{"compound": "ZrCuSn", "space_group": "P-6m2", "method": "vdW-DF2", "remark": "doubtful: it includes the strain energy of another functional's geometry", "heat of formation [eV atom⁻¹]": -0.06}
{"compound": "Cs2AuH5", "space_group": "I4mm", "method": "WC", "remark": "doubtful: it includes the strain energy of another functional's geometry", "heat of formation [eV atom⁻¹]": -0.18}
{"compound": "cubic Ti3Si", "space_group": "Pm-3n", "system": "Hf_Ti defect, 1 in 24", "method": "PET-OMAD-S (machine-learned potential)", "substitutional energy [eV]": 0.42}
{"compound": "monoclinic Y4Fe4InGa", "space_group": "C2/m", "method": "r2SCAN", "bulk elastic modulus [GPa]": 86}
{"compound": "1T-VS2", "method": "rVV10", "density of electronic states g(E) within roughly 0.4 eV on either side of the Fermi level [states/eV per atom]": 0.620, "spin polarisation of the electronic states near the Fermi level [%]": 11.96, "largest on-site spin moment [μ_B]": 0.587}
{"compound": "cubic ScRhNiZn", "space_group": "F-43m", "system": "Fe_Ni defect, 1 in 8", "method": "optPBE-vdW", "density of electronic states g(E) within roughly 0.4 eV on either side of the Fermi level [states/eV per atom]": 0.476}
{"compound": "monoclinic In5N2P3", "space_group": "Cm", "system": "(010)-oriented surface, 7.8 Å film", "method": "r2SCAN", "electron affinity χ [eV]": 4.31}
{"compound": "tetragonal Ga2Al", "space_group": "P4/mmm", "method": "LDA (VWN)", "density of electronic states g(E) within roughly 0.2 eV on either side of the Fermi level [states/eV per atom]": 0.427, "average Fermi velocity [10⁵ m/s]": 10.80}
{"compound": "tetragonal PuSbTe", "space_group": "P4/nmm", "method": "PBEsol", "a-axis lattice constant [angstrom]": 4.265, "lattice parameter c [angstrom]": 8.797, "crystallographic density Dx [g/cm³]": 10.24, "average nearest-neighbor distance [angstrom]": 3.072, "smallest interatomic separation [angstrom]": 3.016}
{"compound": "rhombohedral Sn2AsTe", "space_group": "R3m", "system": "(11-20)-oriented surface, 4.1 Å film", "method": "SCAN+rVV10", "remark": "doubtful: it includes the strain energy of another functional's geometry", "E_surf [J/m^2]": 0.37}
{"compound": "trigonal PdCo2NiGe2", "space_group": "P3m1", "method": "SevenNet-0 (machine-learned potential)", "heat of formation [eV atom⁻¹]": -0.26}
{"compound": "CaPtAl", "system": "(10-10)-cut slab, about 12 Å thick (on the ordered crystal's own axes), with Zr for the outermost Ca", "method": "PBEsol", "average nearest-neighbor distance [angstrom]": 2.659, "thickness t measured between outermost atomic centres [angstrom]": 10.24, "separation between a replacement atom and the closest atom in the rest of the thin film [angstrom]": 2.565}
{"compound": "tetragonal Mg3Ge2", "space_group": "P43212", "method": "PBEsol", "remark": "without LO-TO splitting", "top zone-centre optical mode [cm-1]": 282}
{"compound": "monoclinic H2Cd2SO6", "space_group": "C2/c", "system": "Sb_Cd defect, 12.5% Sb", "method": "HSE06", "calculated widest band gap in the vicinity of the Fermi level [eV]": 3.553, "calculated HOMO-LUMO energy gap ΔEHL [eV]": 0.000}
{"compound": "hexagonal Mn2Ge", "space_group": "P63/mmc", "method": "r2SCAN", "a-axis lattice constant [angstrom]": 4.246, "lattice parameter c [angstrom]": 5.288}
{"compound": "trigonal RbFeO6I", "space_group": "P312", "system": "(11-20)-oriented surface, 5.0 Å film", "method": "CHGNet 0.3.0+D3(BJ) (machine-learned potential)", "E_surf [J/m^2]": 0.70}
{"compound": "trigonal Ta2Ru", "space_group": "P-3m1", "system": "Au_Ru defect, 1 in 12", "method": "HSE06", "density of electronic states g(E) within roughly 0.4 eV on either side of the Fermi level [states/eV per atom]": 0.359}
{"compound": "rhombohedral AgMnSe2", "space_group": "R3m", "system": "(11-20)-oriented surface, 7.3 Å film", "method": "HISS", "remark": "not the ground state", "largest on-site spin moment [μ_B]": 4.287}
{"compound": "orthorhombic Ti4Ag3Au3", "space_group": "Cmmm", "method": "r2SCAN", "net magnetic moment μ [Bohr magnetons per atom]": 0.38}
{"compound": "Nb5Mo4Cu", "space_group": "P4/mmm", "method": "r2SCAN", "V/N [Å³ per atom]": 16.4}
{"compound": "Pb2SnS2Se", "space_group": "P-3m1", "system": "(10-10) surface, 10.9 Å film", "method": "r²SCAN+rVV10", "calculated E_gap [eV]": 0.89}
{"compound": "monoclinic In4NP2As", "space_group": "Pm", "system": "Sn_As defect, 1 in 4", "method": "r²SCAN+rVV10", "substitutional energy [eV]": 1.75}
{"compound": "tetragonal MoCo2Cu", "space_group": "I4/mmm", "method": "SevenNet-l3i5 (machine-learned potential)", "V/N [Å³ per atom]": 12.1}
{"compound": "hexagonal ScZrIn", "space_group": "P63/mmc", "system": "(10-10)-oriented surface, 4.3 Å film", "method": "vdW-DF2", "E_vac − EF [eV]": 3.72}
{"compound": "YPtP", "space_group": "P-6m2", "system": "Hf substituting for Y, 1 in 12", "method": "r²SCAN+rVV10", "remark": "doubtful: it includes the strain energy of another functional's geometry", "substitutional energy [eV]": 1.37}
{"compound": "TaPt2Si3", "system": "(010)-cut slab, about 9 Å thick (on the ordered crystal's own axes), with Hf for the outermost Ta", "method": "LDA", "E_vac − EF [eV]": 3.84}
{"compound": "tetragonal Sc5ZrAu4", "space_group": "P4/mmm", "method": "PBEsol", "bulk elastic modulus [GPa]": 103}
{"compound": "In4Al3As4Sb3", "space_group": "Imm2", "method": "r2SCAN", "a-axis lattice constant [angstrom]": 4.326, "b lattice parameter [angstrom]": 4.339, "lattice parameter c [angstrom]": 42.87}
{"compound": "double perovskite MgLa2GeO6", "system": "Nb_La defect, 1 in 8", "method": "PBEsol", "net μ_spin per cell [μ_B]": 1.998, "largest on-site spin moment [μ_B]": 1.372}
{"compound": "V3PO7", "system": "(11-20)-cut slab, about 8 Å thick (on the ordered crystal's own axes), with Mn for the outermost V", "method": "PBEsol", "net magnetic moment μ [Bohr magnetons per atom]": 0.73}
{"compound": "Pd2AuTe6", "space_group": "P-31m", "system": "(10-10) surface, 12.3 Å film", "method": "vdW-DF3-opt1", "remark": "doubtful: it includes the strain energy of another functional's geometry", "E_surf [J/m^2]": 0.84}
{"compound": "orthorhombic MgHf2O5", "space_group": "Cmcm", "system": "(001)-oriented surface, 15.5 Å film", "method": "r2SCAN", "VBM depth below vacuum [eV]": 5.64}